DFT results

Mn₅ZnGa₄ [#123]; DFT (r2SCAN); net moment 1.40 μB per atom